Calculated properties

Formula; Space group; Case; Functional; Remark; Result
monoclinic Ga2O3; -; S_O, net charge +2, at the O lattice position having 3 Ga atoms 1.84 to 1.94 Å away; r2SCAN; such values missed their lab check; "initial-state O 1s core-level binding-energy shift relative to the perfect crystal (single atom 3.0 Å from the defect center, highest value among 3 inequivalent sites at that distance) 0.95 eV; initial-state O 1s core-level shift ΔEB with respect to the perfect crystal for the atom at 3.1 Å from the defect centre 0.72 eV; initial-state O 1s core-level shift ΔEB with respect to the perfect crystal for the atom at 3.2 Å from the defect centre 0.80 eV; initial-state O 1s core-level shift ΔEB with respect to the perfect crystal for the atom at 4.3 Å from the defect centre 1.03 eV"
α-quartz SiO2; P3221; Ga on Si's site, charge -1; r2SCAN; such values missed their lab check; "O 1s ΔBE (initial state, defective minus perfect crystal, 4-atom average at 1.8 Å from the defect center) -1.93 eV; O 1s ΔBE (initial state, defective minus perfect crystal, 4-atom average at 3.5 Å from the defect center) -0.88 eV; O 1s ΔBE (initial state, defective minus perfect crystal, 2-atom average at 3.6 Å from the defect center) -0.72 eV; initial-state O 1s core-level shift ΔEB with respect to the perfect crystal for the atom at 4.0 Å from the defect centre -0.89 eV"
monoclinic HfO4Zr; #7; V_O–C_O complex, polar orthorhombic host with alternating hafnium and zirconium (001) planes, +2 charge state, on two oxygen sites, one with 2 Hf neighbors at 2.04–2.14 Å and 1 Zr at 2.17 Å, one with 2 Zr at 2.03–2.16 Å and 1 Hf at 2.13 Å; r2SCAN; such values missed their lab check; "initial-state O 1s core-level shift ΔEB with respect to the perfect crystal for the atom at 3.4 Å from the defect centre 0.29 eV; initial-state O 1s core-level shift ΔEB with respect to the perfect crystal for the atom at 3.6 Å from the defect centre 0.38 eV; initial-state O 1s core-level shift ΔEB with respect to the perfect crystal for the atom at 4.1 Å from the defect centre 0.48 eV; initial-state O 1s core-level shift ΔEB with respect to the perfect crystal for the atom at 4.2 Å from the defect centre 0.29 eV; initial-state O 1s core-level shift ΔEB with respect to the perfect crystal for the atom at 5.3 Å from the defect centre 0.45 eV; initial-state O 1s core-level shift ΔEB with respect to the perfect crystal for the atom at 5.8 Å from the defect centre 0.54 eV"
monoclinic HfO2; -; Sn_Hf–Sn_Hf complex, net charge 0 e; r2SCAN; such values missed their lab check; "initial-state O 1s core-level shift ΔEB with respect to the perfect crystal for the atom at 1.2 Å from the defect centre 0.18 eV; initial-state O 1s core-level shift ΔEB with respect to the perfect crystal for the atom at 1.5 Å from the defect centre -0.11 eV; initial-state O 1s core-level shift ΔEB with respect to the perfect crystal for the atom at 2.5 Å from the defect centre 0.08 eV; initial-state O 1s core-level shift ΔEB with respect to the perfect crystal for the atom at 2.6 Å from the defect centre 0.24 eV; O 1s ΔBE (initial state, defective minus perfect crystal, 2-atom average at 2.8 Å from the defect center) 0.09 eV; O 1s ΔBE (initial state, defective minus perfect crystal, 2-atom average at 3.1 Å from the defect center) 0.11 eV"
monoclinic O2Zr; -; V_O–Ga_Zr complex, net charge +1, at the O lattice position having 3 Zr atoms 2.05 to 2.16 Å away; r2SCAN; such values missed their lab check; "initial-state O 1s core-level shift ΔEB with respect to the perfect crystal for the atom at 4.1 Å from the defect centre 0.55 eV; initial-state O 1s core-level shift ΔEB with respect to the perfect crystal for the atom at 4.9 Å from the defect centre 0.46 eV"
InGaZnO4; P2/m; Ga on Zn's site next to Mg on Zn's site, Ga and Zn ordered in rows, charge +1; r2SCAN; such values missed their lab check; "initial-state O 1s core-level shift ΔEB with respect to the perfect crystal for the atom at 1.0 Å from the defect centre 0.44 eV; oxygen 1s initial-state core-level shift (CLS) in binding energy with respect to the pristine crystal, for the one atom with the lower value among 2 inequivalent types 2.5 Å from the center of the defect 0.59 eV; initial-state ΔEB(O 1s) w.r.t. perfect crystal (one atom at r = 2.5 Å from defect center, higher-valued of 2 site types at this r) 0.77 eV; O 1s ΔBE (initial state, defective minus perfect crystal, 2-atom average at 2.6 Å from the defect center) 0.03 eV; initial-state O 1s core-level shift ΔEB with respect to the perfect crystal for the atom at 2.7 Å from the defect centre 0.48 eV; initial-state O 1s core-level shift ΔEB with respect to the perfect crystal for the atom at 2.8 Å from the defect centre 0.80 eV"
bixbyite In2O3; Ia-3; W on In's site next to a vacancy of In, charge 0, on the In site with 6 O at 2.18 Å and the In site with 6 O at 2.13 to 2.23 Å; r2SCAN; such values missed their lab check; "initial-state O 1s core-level shift ΔEB with respect to the perfect crystal for the atom at 1.4 Å from the defect centre 1.05 eV; initial-state O 1s core-level shift ΔEB with respect to the perfect crystal for the atom at 1.5 Å from the defect centre 0.59 eV; initial-state O 1s core-level shift ΔEB with respect to the perfect crystal for the atom at 2.7 Å from the defect centre 0.48 eV; oxygen 1s initial-state core-level shift (CLS) in binding energy with respect to the pristine crystal, for the one atom with the lower value among 2 inequivalent types 2.8 Å from the center of the defect -0.80 eV; initial-state ΔEB(O 1s) w.r.t. perfect crystal (one atom at r = 2.8 Å from defect center, higher-valued of 2 site types at this r) 0.93 eV; initial-state O 1s core-level shift ΔEB with respect to the perfect crystal for the atom at 3.0 Å from the defect centre 0.69 eV"
alpha-Al2O3; R-3c; Bi on Al's site, charge 0; r2SCAN; such values missed their lab check; "O 1s ΔBE (initial state, defective minus perfect crystal, 3-atom average at 2.1 Å from the defect center) -0.27 eV; O 1s ΔBE (initial state, defective minus perfect crystal, 3-atom average at 2.3 Å from the defect center) -0.06 eV; initial-state ΔEB(O 1s) w.r.t. perfect crystal (avg. of 2 atoms at r = 3.1 Å from defect center, lower-valued of 2 site types at this r) 0.12 eV; initial-state ΔEB(O 1s) w.r.t. perfect crystal (avg. of 3 atoms at r = 3.1 Å from defect center, higher-valued of 2 site types at this r) 0.21 eV; O 1s ΔBE (initial state, defective minus perfect crystal, 3-atom average at 4.2 Å from the defect center) -0.27 eV"